DFT-r2SCAN run on hexagonal Ni₂HfSb (P6₃/mmc, No. 194), dilute Si solute (remark: it replaces Sb) finished: heat of solution at saturation = 0.41 eV, change of volume = -7.9 Å³ per solute atom
r2SCAN+rVV10 run on alpha-SnO (P4/nmm), dilute N solute on O's site finished: heat of solution at saturation = 0.34 eV, change of volume = -5.1 Å³ per solute atom
DFT-r2SCAN run on tetragonal diiron boride, dilute Y substitutional on Fe (Y_{Fe}) finished: heat of solution at saturation = 4.11 eV, change of volume = 14.1 Å³ per solute atom, solute moment = -0.1 μB
DFT-r2SCAN run on D024 TiPd₃ (P6₃/mmc, No. 194), dilute Mn solute (remark: it replaces Ti) finished: heat of solution at saturation = -0.39 eV, change of volume = 0.3 Å³ per solute atom, solute moment = 4.3 μB
DFT-r2SCAN run on FeSi-type chromium monosilicide, dilute B substitutional on Si (B_{Si}) finished: heat of solution at saturation = 1.73 eV, change of volume = -6.2 Å³ per solute atom
DFT-r2SCAN run on Hf2Ag (I4/mmm), dilute Al solute (remark: it replaces Ag) finished: heat of solution at saturation = 0.40 eV, change of volume = 0.4 Å³ per solute atom
DFT-r2SCAN run on tetragonal NiPdGe (P4/nmm, No. 129), dilute Sc solute (remark: it replaces Ge) finished: heat of solution at saturation = 1.22 eV, change of volume = 5.9 Å³ per solute atom
DFT-r2SCAN run on L12 Ni₃Cu, dilute Mn solute (remark: it replaces Cu) finished: heat of solution at saturation = -0.11 eV, change of volume = 1.8 Å³ per solute atom, solute moment = 3.5 μB
DFT-r2SCAN run on hexagonal Zr₆CoGa₂ (P6̄2m, No. 189), dilute Si solute (remark: it replaces Ga) finished: heat of solution at saturation = 0.30 eV, change of volume = -3.2 Å³ per solute atom
r2SCAN+rVV10 run on SrPdBi (Pnma), dilute Mn solute (remark: it replaces Pd) finished: heat of solution at saturation = 0.93 eV, change of volume = 6.1 Å³ per solute atom, solute moment = 4.2 μB
DFT-r2SCAN run on eta-AuSn₄ (Ccce, No. 68), dilute Co solute (remark: it replaces Au) finished: heat of solution at saturation = 0.00 eV, change of volume = -15.1 Å³ per solute atom
DFT-r2SCAN run on hexagonal Zr₅SiSb₃ (P6₃/mcm, No. 193), dilute P solute (remark: it replaces Si) finished: heat of solution at saturation = 0.21 eV, change of volume = -0.8 Å³ per solute atom
DFT-r2SCAN run on tetragonal Hf₅Te₄ (I4/m, No. 87), dilute Mn solute (remark: it replaces Hf) finished: heat of solution at saturation = 0.72 eV, change of volume = -5.3 Å³ per solute atom, solute moment = 3.7 μB
DFT-r2SCAN run on tetragonal Zr₄CuP (P4/mcc, No. 124), dilute Si solute (remark: it replaces P) finished: heat of solution at saturation = -0.35 eV, change of volume = 3.3 Å³ per solute atom
DFT-r2SCAN run on orthorhombic V₃CP (Cmcm, No. 63), dilute Cu solute (remark: it replaces P) finished: heat of solution at saturation = 0.04 eV, change of volume = 1.2 Å³ per solute atom
DFT-r2SCAN run on orthorhombic V₃GeN (Cmcm, No. 63), dilute Cu solute (remark: it replaces Ge) finished: heat of solution at saturation = 0.56 eV, change of volume = -2.0 Å³ per solute atom
DFT-r2SCAN run on tetragonal ZrCuGe₂ (P4/nmm, No. 129), dilute P solute (remark: it replaces Ge) finished: heat of solution at saturation = 0.02 eV, change of volume = -3.6 Å³ per solute atom
DFT-r2SCAN run on hexagonal Pt₂Sn₃ (P6₃/mmc, No. 194), dilute Cr solute (remark: it replaces Sn) finished: heat of solution at saturation = 0.57 eV, change of volume = -6.3 Å³ per solute atom, solute moment = 3.7 μB
DFT-r2SCAN run on tetragonal ThRh₂Ge₂ (I4/mmm, No. 139), dilute Ga solute (remark: it replaces Ge) finished: heat of solution at saturation = 0.24 eV, change of volume = 0.6 Å³ per solute atom
DFT-r2SCAN run on rhombohedral B₁₃C₂, dilute Si solute (remark: it replaces B) finished: heat of solution at saturation = 0.32 eV, change of volume = 7.6 Å³ per solute atom
DFT-r2SCAN run on tetragonal HfNi₄P₂ (P4₂/mnm, No. 136), dilute In solute (remark: it replaces Hf) finished: heat of solution at saturation = 1.67 eV, change of volume = 3.9 Å³ per solute atom
DFT-r2SCAN run on B27 titanium monosilicide, dilute Mg solute (remark: it replaces Ti) finished: heat of solution at saturation = 1.16 eV, change of volume = 4.8 Å³ per solute atom
r2SCAN+rVV10 run on rhombohedral PtTe (R3̄m, No. 166), dilute Si solute (remark: it replaces Te) finished: heat of solution at saturation = 1.58 eV, change of volume = -1.7 Å³ per solute atom
DFT-r2SCAN run on L12 ScAl3 (Pm-3m), dilute As solute (remark: it replaces Al) finished: heat of solution at saturation = 1.64 eV, change of volume = 0.8 Å³ per solute atom
DFT-r2SCAN run on tetragonal V₅SiC₂ (I4/mcm, No. 140), dilute O substitutional on C (O_{C}) finished: heat of solution at saturation = 1.69 eV, change of volume = 0.3 Å³ per solute atom
DFT-r2SCAN run on A15 Cr₃Ge, dilute Ga solute (remark: it replaces Ge) finished: heat of solution at saturation = 0.37 eV, change of volume = 3.4 Å³ per solute atom
DFT-r2SCAN run on epsilon-Fe2N-type tungsten semicarbide, dilute Al solute (remark: it replaces W) finished: heat of solution at saturation = 0.43 eV, change of volume = -1.3 Å³ per solute atom
DFT-r2SCAN run on L12 FePt₃, dilute Mn solute (remark: it replaces Fe) finished: heat of solution at saturation = 0.04 eV, change of volume = 1.3 Å³ per solute atom, solute moment = 4.2 μB
DFT-r2SCAN run on orthorhombic CaAuIn₂ (Cmcm, No. 63), dilute Ni solute (remark: it replaces Au) finished: heat of solution at saturation = 0.20 eV, change of volume = -8.0 Å³ per solute atom
DFT-r2SCAN run on tetragonal MnGaGe (P4/nmm, No. 129), dilute As solute (remark: it replaces Ge) finished: heat of solution at saturation = 0.46 eV, change of volume = 2.3 Å³ per solute atom
DFT-r2SCAN run on C54 titanium digermanide (Fddd, No. 70), dilute Fe solute (remark: it replaces Ge) finished: heat of solution at saturation = 1.24 eV, change of volume = -0.3 Å³ per solute atom, solute moment = 3.0 μB
DFT-r2SCAN run on tetragonal WSi2 (I4/mmm), dilute Mg solute (remark: it replaces Si) finished: heat of solution at saturation = 0.97 eV, change of volume = 4.7 Å³ per solute atom